gas-phase dissociation Me2CO → CH3C(O)CH2 + H, parent molecule: acetone; CCSD(T)//ωB97X-D3(BJ) (remark: not checked against measurements); bond dissociation energy at 0 K 4.11 eV
HCN adsorbed on the Si-terminated NiSi2(111) surface; r²SCAN+rVV10//rev-vdW-DF2 (remark: the same calculation in rev-vdW-DF2 missed its lab check); adsorption energy (negative if bound) -0.88 eV; formation energy (against CH4(g), NH3(g) and H2(g)) 2.70 eV
monoclinic Al7 In1 N8 in Cm, substitutional Ca impurity at the Al site, alloy with ordered site occupancy, 2a crystallographic site with 4 adjacent nitrogen atoms, 1.91 Å away on average; DFT-HSE06 (remark: a further charge may be stable; not checked against measurements); highest stable charge 0.00 e; lowest stable charge -1 e
gas-phase reaction Hf(CH3O)3Cp + cyclo[OSiH2OSiH2OSiH2] → Hf(OSiH2OSiH2OSiH2OCH3)(CH3O)2Cp, second reactant: a molecular model of a siloxane ring of three Si; surface modeled: silica; transition-state theory with Eckart tunneling on PW6B95-D3(BJ)//ωB97X-D3(BJ) (remark: not checked against measurements; overstated, as the saddle lies below the reactants); log10 of the rate constant in cm³ molecule⁻¹ s⁻¹ (100 °C, high-pressure limit) -12.4; log10 of the rate constant in cm³ molecule⁻¹ s⁻¹ (200 °C, high-pressure limit) -13.3; log10 of the rate constant in cm³ molecule⁻¹ s⁻¹ (300 °C, high-pressure limit) -13.9; log10 of the rate constant in cm³ molecule⁻¹ s⁻¹ (400 °C, high-pressure limit) -14.3
monoclinic ZrO2, substitutional Sb impurity at the Zr site, charge -1, atom: O with 2 Zr at 2.08 to 2.11 Å and 1 Sb at 2.09 Å, 2.1 Å from the defect; r²SCAN ΔSCF (remark: such values missed their lab check); core-level O 1s binding-energy shift (relative to the same site in the perfect crystal) 0.01 eV; core-level O 1s binding-energy shift (relative to the mean over O's sites in the perfect crystal) -0.22 eV; initial-state part of the O 1s shift (relative to the same site in the perfect crystal) 0.10 eV; final-state (screening) part of the O 1s shift (relative to the same site in the perfect crystal) -0.09 eV
w-AlN, substitutional Sb impurity at the Al site, charge q = 0, n_def = 1×10²⁰ cm⁻³; PBEsol (partly with r²SCAN force constants) + T-matrix and Boltzmann transport (remark: the same calculation in r2SCAN missed its lab check); mean phonon-defect scattering rate from the mass change alone (2 THz) 2.4 ns⁻¹; mean phonon-defect scattering rate from the mass change alone (3 THz) 25 ns⁻¹; mean phonon-defect scattering rate from the mass change alone (4 THz) 240 ns⁻¹; mean phonon-defect scattering rate from the mass change alone (6 THz) 100 ns⁻¹; mean phonon-defect scattering rate from the mass change alone (8 THz) 65 ns⁻¹; mean phonon-defect scattering rate from the mass change alone (12 THz) 65 ns⁻¹
Ta(HF)NF adsorbed on N-terminated ε-TaN(10-11); rev-vdW-DF2; net Bader charge on the adsorbate -0.01 e; work function change on adsorption (one adsorbate per 1.12 nm²) 0.52 eV; highest harmonic wavenumber of the adsorbate 2208 cm-1
rock-salt AlN co-doped with 25 at.% Mg and 25 at.% Hf (cation basis), zero external stress, random alloy modelled by one Al24Mg12Hf12N48 SQS; r²SCAN+rVV10; effective coordination number of N 5.7; mean bond length of N 2.119 Å